DFT results

Calculations on the (110) MnCo₃Ga₄ surface (P4/mmm) (slab thickness = 9.9 Å) with PET-OMat-S (machine-learned potential) yield a γ_surf of 1.38 J/m2.
Calculations on the (110) surface of W5Mo3 (P4/mmm) (4.4 Å film) with HSE06 hybrid DFT yield a WF of 4.57 eV.
Calculations on Sc₃GaAlN₅ (R3m) with DD-RSH-CAM yield a calculated largest Eg near the Fermi energy of 1.974 eV and a calculated E_gap (HOMO-LUMO) of 1.974 eV.
Calculations on a neutral titanium antisite on the nickel site (13-fold site) in Ti₃Co₄Ni₂Al₃ (P4mm) (48 atoms per supercell, pure elements as reference) with DFT (PBEsol) yield a defect formation enthalpy ΔHf of 1.12 eV.
Calculations on Sr₂Ni₄GeSi (P3̄m1) with DFT (PBEsol) (remark: without LO-TO splitting) yield a maximum zone-center phonon frequency (no LO-TO splitting) of 354 1/cm.
Calculations on the (112̄0) MgSnCoF₆ surface (P312) (slab thickness = 5.3 Å) with PBEsol+DMFT yield a maximum long-time d-shell magnetic moment in the paramagnetic phase of 2.937 μB and a largest instantaneous d-electron local moment of 2.948 μB.
Calculations on the (010) Sr₄GaBi surface (C2/c) (slab thickness = 14.7 Å) with HSE06 hybrid DFT (remark: doubtful: it includes the strain energy of another functional's geometry) yield a γ_surf of 0.32 J/m2.
With DFT-LDA, we obtain for ordered Ga₀.₇Al₀.₃ (C2/m) (remark: doubtful: it includes the strain energy of another functional's geometry) a formation energy per atom of 0.06 eV per atom.
Calculations on a neutral iron antisite on the niobium site in Nb₂V₃Fe (P6₃/mmc) (36 atoms per supercell, pure elements as reference) with DFT-LDA (remark: doubtful: it includes the strain energy of another functional's geometry) yield a defect formation enthalpy ΔHf of 1.43 eV.
Calculations on a neutral tin vacancy defect in SnGe₂C (P6̄m2) (32 atoms per supercell, pure elements as reference) with DFT (PBEsol) yield a defect formation enthalpy ΔHf of 3.53 eV.
With CAM-B3LYP, we obtain for a neutral native tin interstitial in Mg₃ZnSn₂O₈ (Imm2) (28-site supercell) a calculated largest Eg near the Fermi energy of 4.787 eV and a calculated E_gap (HOMO-LUMO) of 4.787 eV.
Calculations on the (110) LaNiBi surface (F4̄3m) (slab thickness = 9.4 Å) with r2SCAN meta-GGA yield an ionisation energy of 3.35 eV.
Calculations on the (100) surface of Y2VAsO8 (I-4m2) (3.5 Å film) with HSE06 hybrid DFT yield a calculated lowest direct bandgap of 5.425 eV.
With BEEF-vdW, we obtain for a palladium substitutional on gold (4-fold site) in BaAu₂GaSi (Cmme) (1 out of 12) (remark: doubtful: it includes the strain energy of another functional's geometry) a ΔE_sub of -0.53 eV.
With SG4, we obtain for a tungsten substitutional on vanadium in A15 V₃Pt (Pm3̄n) (1 out of 24) a ΔE_sub of 0.66 eV.
With rVV10, we obtain for WMo₂VTe₈ (P3m1) (remark: doubtful: the moment doesn't fit the electron count, so bands are partly filled on this k-mesh) a largest on-site spin moment of 1.024 μB.
With HSE06 hybrid DFT, we obtain for a gold substitutional on aluminum in Heusler TiCu₂Al (1 out of 8) a ΔE_sub of 0.31 eV.
With SevenNet-0 (machine-learned potential), we obtain for a neutral gallium vacancy defect in Mg₃Pd₂AuGa₃ (P6̄2m) (27 atoms per supercell, pure elements as reference) a defect formation enthalpy ΔHf of 0.89 eV.
Calculations on an indium substitutional on molybdenum in SrMoF₆ (R3̄) (1 out of 4) with HSE06 hybrid DFT yield a density of states within about 0.4 eV of the Fermi energy of 0.134 states/eV per atom, a spin polarization P close to the Fermi level of 100 %, a total spin moment ms of the cell of 5 μB and a largest on-site spin moment of 1.051 μB.
With DFT (PBEsol), we obtain for Ga₆PSb₃As₂ (C2) a formation energy per atom of -0.19 eV per atom.
With optPBE-vdW, we obtain for the (001) Ca₈PN₄ surface (F4̄3m) (slab thickness = 10.5 Å) a density of states within about 0.2 eV of the Fermi energy of 0.207 states/eV per atom.
Calculations on a (110) film of YZr2Ga (about 8 Å thick (on the ordered crystal's own axes), with Ti for the outermost Zr) with DFT (PBEsol) yield a density of states within about 0.2 eV of the Fermi energy of 1.265 states/eV per atom, a spin polarization P close to the Fermi level of 9.72 % and a largest on-site spin moment of 0.497 μB.
With r²SCAN+D3(BJ)-ATM, we obtain for a tin substitutional on bismuth in Ba₂Bi₂O₂Se₃ (C2/m) (1 out of 6) a total spin moment ms of the cell of 1 μB and a largest on-site spin moment of 0.110 μB.
Calculations on the (101̄0) La₂Fe₃ surface (P3̄m1) (slab thickness = 7.0 Å) with HISS (remark: doubtful) yield a WF of 3.06 eV.